First-principles data

tetragonal NiCu2Zn3 (P4/mmm), (110) surface plane, 7.5 Å thick layer; DFT-r2SCAN; surface energy: 1.6 J/m2
tetragonal Cu2CdGeSe4, (100) surface plane, 8.6 Å thick layer; DFT-PBEsol; surface energy: 0.7 J/m2
tetragonal Zr4AgZn (P4/mmm), (110) surface plane, 9.2 Å thick layer; r2SCAN+SOC; surface energy: 1.8 J/m2
tetragonal Nb8Au (I4/mmm), (101) surface plane, 9.5 Å thick layer; PET-MAD-S 1.6 (machine-learned potential); surface energy: 2.4 J/m2
Ag2HgSiSe3Te (Cm), (010) surface, 16.7 Å film; HISS+SOC (remark: doubtful: it includes the strain energy of another functional's geometry); surface energy: 0.3 J/m2
SrNi2Ga2 (P4/nmm), (100) surface, 8.4 Å film; DFT-HSE06 (remark: doubtful: it includes the strain energy of another functional's geometry); surface energy: 1.0 J/m2
tetragonal TiNiAl2 (P4/mmm), (110) surface plane, 8.0 Å thick layer; DFT-HSE06 (remark: doubtful: it includes the strain energy of another functional's geometry); surface energy: 1.9 J/m2
monoclinic MgAgCl3 (P21/m), (001) surface plane, 17.7 Å thick layer; HISS (remark: doubtful: it includes the strain energy of another functional's geometry); surface energy: 0.0 J/m2
orthorhombic La3Ir (Pnma), (100) surface plane, 3.7 Å thick layer; DFT-PBEsol; surface energy: 1.1 J/m2
orthorhombic CsAgCl2, (001) surface plane, 11.1 Å thick layer; DFT (LDA) (remark: doubtful: it includes the strain energy of another functional's geometry); surface energy: 0.2 J/m2
trigonal Ni2AuSn2 (P3m1), (11-20) surface plane, 6.4 Å thick layer; DFT (LDA) (remark: doubtful: it includes the strain energy of another functional's geometry); surface energy: 1.5 J/m2
trigonal SrAg2Te2 (P-3m1), (10-11) surface plane, 14.2 Å thick layer; r2SCAN+SOC (remark: doubtful: it includes the strain energy of another functional's geometry); surface energy: 0.2 J/m2
monoclinic La2YIn3Te6 (C2/m), (010) surface plane, 20.0 Å thick layer; DFT-r2SCAN; surface energy: 0.5 J/m2
cubic Ti4SnTe8 (F-43m), (001) surface plane, 16.9 Å thick layer; SevenNet-l3i5 (machine-learned potential); surface energy: 0.1 J/m2
orthorhombic La2Sb (Pnma), (100) surface plane, 10.3 Å thick layer; DFT-r2SCAN; surface energy: 0.9 J/m2
CrMoCN (P3m1), (11-20) surface, 7.0 Å film; DFT (LDA) (remark: doubtful: it includes the strain energy of another functional's geometry); surface energy: 3.1 J/m2
tetragonal URh2Ge2 (P4/nmm), (100) surface plane, 4.1 Å thick layer; HSE03 (remark: not the ground state; doubtful: it includes the strain energy of another functional's geometry); surface energy: 1.4 J/m2
tetragonal CaAuCuGe2 (I-4m2), (100) surface plane, 6.3 Å thick layer; DFT-r2SCAN; surface energy: 1.0 J/m2
orthorhombic V3W2Mo3 (Immm), (100) surface plane, 6.1 Å thick layer; DFT-HSE06 (remark: doubtful: it includes the strain energy of another functional's geometry); surface energy: 3.6 J/m2
hexagonal Mn3Sn (P63/mmc), (10-10) surface plane, 4.6 Å thick layer; DFT (LDA) (remark: doubtful: it includes the strain energy of another functional's geometry); surface energy: 1.8 J/m2
monoclinic NaCoNi2O6 (C2/m), (010) surface plane, 12.5 Å thick layer; LDA+U (remark: doubtful: it includes the strain energy of another functional's geometry); surface energy: 1.7 J/m2
orthorhombic ZrMoN2 (Pnma), (010) surface plane, 4.5 Å thick layer; PET-MAD-S 1.6 (machine-learned potential); surface energy: 2.5 J/m2
hexagonal SrAu2Ga (P63/mmc), (10-10) surface plane, 11.7 Å thick layer; PET-OMAD-S (machine-learned potential); surface energy: 1.0 J/m2
trigonal Nb4V2C3 (P31m), (10-10) surface plane, 9.1 Å thick layer; DFT-r2SCAN; surface energy: 3.2 J/m2